Crystal	Space group	Theory	Average volume per atom [Å³/atom]
TaPdS₂	P6̄m2	DFT-r2SCAN	18